Computed values

PET-OMat-S+D3(BJ) (machine-learned potential) gives a (010)-oriented surface of GaAgTe2 [P21/c] (film 4.1 angstroms in thickness) a surface formation energy of 0.37 J/m2. r2SCAN gives a (101)-oriented surface of CuAl2-type Cr2B (film 8.1 angstroms in thickness) a surface formation energy of 3.67 J/m2.